Simulation summary

La9Cr2Ti4N18 (space group C2/m, No. 12) by r2SCAN -> density 6.33 g/cm³, energy above competing phases 16 meV/atom, cohesive energy 5.99 eV/atom, states at Fermi level 0.19 per eV per atom
ordered In0.5Ga1.5Se3 (space group P1, No. 1) by r2SCAN+rVV10 -> density 5.11 g/cm³, energy above competing phases 17 meV/atom, cohesive energy 3.47 eV/atom
FePtInO5 (space group P21) by r2SCAN+U -> density 8.21 g/cm³, energy above competing phases 72 meV/atom
Nb8C (space group P21, No. 4) by r2SCAN -> density 8.31 g/cm³, energy above competing phases 32 meV/atom, cohesive energy 6.73 eV/atom, states at Fermi level 1.02 per eV per atom
Ru3Ge2 (space group Pnma) by r2SCAN -> density 10.65 g/cm³, energy above competing phases 87 meV/atom, cohesive energy 5.46 eV/atom, states at Fermi level 0.57 per eV per atom
Th2N2Te (space group I4/mmm, No. 139) by r2SCAN+rVV10 -> density 9.42 g/cm³, energy above competing phases -360 meV/atom, cohesive energy 7.08 eV/atom; vs experiment: density 9.44 g/cm³ (U2N2Sb type, X-ray density, X-ray diffraction)
CsMnIrH6 (space group P21/c, No. 14) by r2SCAN -> density 4.94 g/cm³, energy above competing phases -74 meV/atom, cohesive energy 3.13 eV/atom
ScPtGe2As5 (space group P-1, No. 2) by r2SCAN+rVV10 -> density 6.52 g/cm³, energy above competing phases 53 meV/atom, cohesive energy 4.28 eV/atom, states at Fermi level 0.05 per eV per atom
RbSbO3 (space group R-3, No. 148) by r2SCAN -> density 5.10 g/cm³, energy above competing phases -48 meV/atom, cohesive energy 4.10 eV/atom
LuReN3 (space group Pnma) by r2SCAN -> density 12.01 g/cm³, energy above competing phases 7 meV/atom, cohesive energy 6.10 eV/atom, states at Fermi level 0.26 per eV per atom
CaCd2P2 (space group P-3m1, No. 164) by r2SCAN -> density 4.85 g/cm³, energy above competing phases -101 meV/atom, cohesive energy 2.93 eV/atom; vs experiment: density 4.87 g/cm³ (CaAl2Si2 type, X-ray density, X-ray diffraction)
Fe18C5 (space group P312, No. 149) by r2SCAN -> density 7.33 g/cm³, energy above competing phases 159 meV/atom, cohesive energy 5.15 eV/atom, states at Fermi level 0.67 per eV per atom
CoNi5Si3 (space group Pnma, No. 62) by r2SCAN -> density 7.58 g/cm³, energy above competing phases 0 meV/atom, cohesive energy 5.16 eV/atom, states at Fermi level 0.38 per eV per atom
Cu8Te6F9 (space group P1, No. 1), without spin polarization by r2SCAN+rVV10 -> density 5.78 g/cm³, cohesive energy 3.54 eV/atom, states at Fermi level 0.107 per eV per atom
La2TbTiO6 (space group P21/c, No. 14) by r2SCAN+U -> density 6.88 g/cm³, energy above competing phases 34 meV/atom
GeIrF8 (space group C2, No. 5) by r2SCAN+rVV10 -> density 5.98 g/cm³, energy above competing phases 13 meV/atom, cohesive energy 3.95 eV/atom
Ni6O5F2 (space group R-3m, No. 166) by r2SCAN+U+rVV10 -> density 6.28 g/cm³, energy above competing phases 30 meV/atom
NiAu2As2 (space group P-1, No. 2) by r2SCAN+rVV10 -> density 12.03 g/cm³, energy above competing phases 34 meV/atom, cohesive energy 3.88 eV/atom, states at Fermi level 0.24 per eV per atom
Na3Os2Sb5 (space group Pc, No. 7), without spin polarization by r2SCAN -> density 6.29 g/cm³, cohesive energy 3.20 eV/atom, states at Fermi level 0.431 per eV per atom
Sb4As2Te3 (space group Cm, No. 8), without spin polarization by r2SCAN+rVV10 -> density 6.36 g/cm³, cohesive energy 2.83 eV/atom, states at Fermi level 0.048 per eV per atom
Cs2AgCu2Fe2TaSe8 (space group P2, No. 3) by r2SCAN -> density 4.75 g/cm³, energy above competing phases 50 meV/atom, cohesive energy 3.83 eV/atom
PdTiS2 (space group P-3m1, No. 164) by r2SCAN+rVV10 -> density 5.80 g/cm³, energy above competing phases 56 meV/atom, cohesive energy 5.00 eV/atom, states at Fermi level 0.19 per eV per atom
Cr6CN3 (space group R3, No. 146) by PBEsol -> density 6.83 g/cm³, energy above competing phases 51 meV/atom, states at Fermi level 0.98 per eV per atom
Sm4EuNi3C (space group Cmcm) by r2SCAN -> density 7.81 g/cm³, energy above competing phases 71 meV/atom, states at Fermi level 0.72 per eV per atom
LaNbV2Se5 (space group P4/nbm, No. 125) by r2SCAN+rVV10 -> density 6.32 g/cm³, energy above competing phases 412 meV/atom, cohesive energy 4.85 eV/atom, states at Fermi level 0.07 per eV per atom
Be6P3N (space group P-1, No. 2) by r2SCAN -> density 2.38 g/cm³, energy above competing phases 149 meV/atom, cohesive energy 4.18 eV/atom
InWN3 (space group P1, No. 1) by r2SCAN -> density 5.73 g/cm³, energy above competing phases 85 meV/atom, cohesive energy 5.18 eV/atom, states at Fermi level 0.11 per eV per atom
Rb4MgTi4Te9 (space group R3m) by r2SCAN -> density 4.82 g/cm³, energy above competing phases 64 meV/atom, cohesive energy 3.44 eV/atom, states at Fermi level 0.11 per eV per atom
Ni4PdPt (space group Amm2, No. 38) by r2SCAN -> density 12.14 g/cm³, energy above competing phases 30 meV/atom, cohesive energy 4.77 eV/atom, states at Fermi level 1.24 per eV per atom
Nb3V2Ge (space group C2/m, No. 12) by r2SCAN -> density 7.90 g/cm³, energy above competing phases 53 meV/atom, cohesive energy 5.65 eV/atom, states at Fermi level 1.02 per eV per atom
ordered Sn0.5Ge0.25Si0.25 (space group Cm, No. 8) by r2SCAN -> density 5.05 g/cm³, energy above competing phases 67 meV/atom, cohesive energy 3.70 eV/atom
Ge3As2Se3 (space group P21) by r2SCAN+rVV10 -> density 5.05 g/cm³, energy above competing phases 57 meV/atom, cohesive energy 3.46 eV/atom